Crystal & Space group & Method & Mean atomic volume [Å³/atom] \\
\hline
Mg2HgSSe2 & Cmc21 & DFT (r2SCAN) & 26.0 \\